When Sc$_2$Ga$_2$Te$_5$ (space group P3m1, #156) is calculated with r2SCAN+D4, the total magnetic moment per atom is 0.0 Bohr magnetons per atom.